Calculated properties

Calculations on CsNiBr3 (space group Pm-3m) with hybrid DFT (HSE06) yield a theoretical band gap of 2.34 eV. Calculations on RbSiON (space group Pca2_1) with DFT (r2SCAN) yield a theoretical band gap of 4.55 eV. Calculations on NaAlS2 (space group R-3m) (compare: structure) with DFT-PBEsol yield a band gap in PBEsol of 2.48 eV. With DFT (r2SCAN), we obtain for LuPtAs (space group F-43m) a density of 11.85 g/cm³, an energy above competing phases of 84 meV/atom, a cohesive energy of 5.53 eV/atom and a states at Fermi level of 0.02 per eV per atom. In the lab, Ag2Se (P212121) shows a formation enthalpy of -9 kcal/mol (298 K). With r2SCAN+rVV10, we obtain for Ag2Se (space group Cmc2_1) an energy of formation of -0.10 eV/atom. Calculations on η-UO3 with DFT (r2SCAN) yield a bulk modulus of 88 GPa. Calculations on UNF2 (space group Cmcm) with r2SCAN+rVV10 (remark: the magnetic order is undecided) yield a net moment of 0.25 μB/atom. With DFT (r2SCAN), we obtain for LiMn3Se4 (space group I-42m) a density of 4.19 g/cm³, an energy above competing phases of 53 meV/atom, a cohesive energy of 3.60 eV/atom and a states at Fermi level of 0.26 per eV per atom. With r2SCAN+rVV10, we obtain for Bi2PoO2 (space group I4/mmm) an energy of formation of -0.94 eV/atom. With DFT-PBE, we obtain for ScNi2Al5 (space group Immm) a net moment of 0.00 μB/atom. Calculations on Tl2Nb2O7 (space group Imma) with hybrid DFT (HSE06) yield an energy of formation of -1.97 eV/atom. With r2SCAN+U, we obtain for LiCrO2 (space group C2/m) a density of 4.44 g/cm³ and an energy above competing phases of 52 meV/atom. Calculations on LiCaAs (space group Pnma) with r2SCAN+rVV10 yield an energy of formation of -1.05 eV/atom. Calculations on ordered Ga2Se0.5S2.5 (space group Pmm2) with r2SCAN+rVV10 yield a density of 3.92 g/cm³ and an energy above competing phases of 8 meV/atom. Calculations on LuAgSn (space group P-62m) with DFT (r2SCAN) yield a volume of 22.5 Å³/atom. With r2SCAN+rVV10, we obtain for spinel CuZr2S4 a net moment of 0.00 μB/atom.